Simulation summary

RPBE on rescaled r2SCAN geometries predicts that C trapped at a vacancy of Al in Al3Sc (Pm-3m) (C next to 3 Al and 2 Sc) (remark: not checked against measurements) has a binding energy of interstitial C to the vacancy (positive if they attract, without zero-point energy) of 0.11 eV and a binding energy of interstitial C to the vacancy (positive if they attract, with zero-point energy from r2SCAN) of 0.11 eV. PBEsol on rescaled r2SCAN geometries predicts that C trapped at a vacancy of Si in RuSi (Pm-3m) (C next to 1 Si and 4 Ru) (remark: not checked against measurements) has a binding energy of interstitial C to the vacancy (positive if they attract, without zero-point energy) of 0.98 eV and a binding energy of interstitial C to the vacancy (positive if they attract, with zero-point energy from r2SCAN) of 0.99 eV.